{"compound": "gaseous IrI3⁻", "system": "doublet, anion of: iridium triiodide", "method": "r2SCAN-D4//ωB97X-D3(BJ)", "remark": "a ground state's spin is unsure", "Eel(quartet) − Eel(doublet) [eV]": 0.00}
{"compound": "gas-phase abstraction from SiBr4 by atomic hydrogen to form SiBr3 and HBr", "method": "ωB97X-D3(BJ)", "ΔS of reaction at 1 bar and 298 K [J/(mol K)]": 62.8, "zero-point energy correction to the reaction enthalpy [kJ/mol]": 12.0}
{"compound": "β-Si3N4(0001) with 6.0 NH2 and 6.0 NH per nm²", "system": "reaction Hf-N-H* + AlCl3 → Hf-N-AlCl2* + HCl (next cycle's ligand exchange; following N-H* + HfCl4 → N-HfCl3* + HCl and then N-HfCl3* + NH3 → N-HfCl2(NH2)* + HCl and then N-HfCl2(NH2)* + NH3 → N-HfCl(NH2)2* + HCl and then N-HfCl(NH2)2* + NH3 → N-Hf(NH2)3* + HCl; the grafted Hf is bonded to one N and two NH2 of the surface), 1.50 nm² cell", "method": "RPBE//r2SCAN+rVV10", "remark": "r2SCAN+rVV10 missed its lab check on barriers; the saddle may be that of another motion", "barrier height referenced to the adsorbed state [eV]": 0.91, "apparent barrier referenced to separated reactants [eV]": -1.02, "reverse barrier from an intermediate [eV]": 0.56, "Ea,overall incl. desorption (largest energy increase from any state to a later one) [eV]": 0.99}
{"compound": "amorphous SiO2 with 4.1 OH per nm²", "system": "reaction O-H* + Ru(acac)3 → O-Ru(acac)2* + Hacac (Ru(acac)3 = tris(acetylacetonato)ruthenium) at a full inhibitor layer of bis(dimethylamino)dimethylsilane (bound by SiMe2(NMe2)2 + H* → SiC4H12N* + C2H7N; 2.1 per nm²), 1.45 nm² cell", "method": "optB88-vdW//r2SCAN+rVV10", "remark": "not checked against measurements; crowded by its periodic images; one patch of a glass that a learned potential made; the slab has a lower form", "surface reaction barrier starting from the adsorbed state [eV]": 3.09}